DFT results

## solid Zn(C8H11N2)(Et) (C8H11N2 has SMILES CC(C)N=Cc1ccc[n-]1), molecular crystal, space group P21/c, 4 formula units per primitive cell
rev-vdW-DF2 results
average Zn–N bond length: 2.053 Å
average Zn–C bond length: 1.966 Å
shortest nonbonded C...C distance between molecules: 3.21 Å
min. intermol. C-H dist.: 2.68 Å
min. intermol. N-C dist.: 3.15 Å
min. intermol. Zn-C dist.: 2.69 Å